Compound; Theory; Remark; Result
single Co adatom at a close-packed step of Cu(100); transition-state theory on RPBE with r2SCAN+rVV10's prefactor; the same calculation in r2SCAN+rVV10 missed its lab check on barriers; "terrace hopping rate per path at 25 °C 740 s⁻¹; terrace hopping rate per path at 100 °C 66000 s⁻¹; terrace hopping rate per path at 250 °C 1.1e+07 s⁻¹; terrace hopping rate per path at 400 °C 1.9e+08 s⁻¹"
a single Rh adatom at an A step (with a square microfacet), with Ge in every second site of its edge, of Rh(111); transition-state theory on PBEsol; "the same calculation in r2SCAN+rVV10 missed its lab check on barriers; the adatom is metastable, as it's lower once it enters or rearranges the surface; the added element's arrangement is assumed"; "terrace hopping rate per path at 25 °C 5.2e+09 s⁻¹; terrace hopping rate per path at 100 °C 1.7e+10 s⁻¹; terrace hopping rate per path at 250 °C 6.5e+10 s⁻¹"
single Cu adatom at a triangular-microfacet step edge (B step) on the (111) face of Ir; transition-state theory on RPBE with r2SCAN+rVV10's prefactor; the same calculation in r2SCAN+rVV10 missed its lab check on barriers; "terrace hopping rate per path at 25 °C 9.4e+09 s⁻¹; terrace hopping rate per path at 100 °C 2.8e+10 s⁻¹; terrace hopping rate per path at 250 °C 9.8e+10 s⁻¹"
a single Ru adatom at an A step (with a square microfacet), with In in every third site of its edge, of Ru(0001); transition-state theory on RPBE with PBEsol's prefactor; "the same calculation in r2SCAN+rVV10 missed its lab check on barriers; the adatom is metastable, as it's lower once it enters or rearranges the surface; the added element's arrangement is assumed"; "terrace hopping rate per path at 25 °C 0.052 s⁻¹; terrace hopping rate per path at 100 °C 31 s⁻¹; terrace hopping rate per path at 250 °C 45000 s⁻¹; terrace hopping rate per path at 400 °C 2.5e+06 s⁻¹"